{"compound": "Sn₃SiGe", "space_group": "Imm2, orthorhombic", "method": "r²SCAN", "volume [Å³/atom]": 29.1}
{"compound": "ScGeSe3", "space_group": "Cmc21", "method": "vdW-DF-C09", "volume [Å³/atom]": 24.0}